According to one-shot HSE06 on r2SCAN+rVV10 orbitals and geometries, an unsupported 2-cation-layer (111) slab cleaved from ferroelectric o-HfO2 (Pca21) (polar c axis, coverage of 4 H2O per 45 Å² on each face) (remark: not checked against measurements; includes the effect of the field from its faces' net charge) has a surface excess energy per unit area relative to the parent crystal and gaseous H2O at 0 K, averaged over both sides of -0.181 J m-2 and an energy with respect to the bulk monoclinic (P21/c) phase and isolated H2O at 0 K of -55.1 meV per cation.
At the r2SCAN+rVV10 level, a free-standing (101) slab of tetragonal (P42/nmc) Hf0.5Zr0.5O2 with 3 cation layers (indexed on a 3.6 × 3.6 × 5.2 Å cell, Hf and Zr in alternate planes, in-plane lattice relaxed, with areas as cut, bare) (remark: not checked against measurements; the film left that phase as it relaxed, and what it became depends on the search) shows a surface excess energy per unit area relative to the parent crystal, averaged over both sides of 1.227 J m-2, an energy above the bulk monoclinic (P21/c) polymorph of 670.4 meV per cation and an absolute vacuum-level difference between the two surfaces of 0.02 eV.